We ran HSEsol on monoclinic InPt₈Ca₃ (Cm, no. 8) and found that its DOS near EF (about ±0.4 eV) is 0.363 states/eV per atom.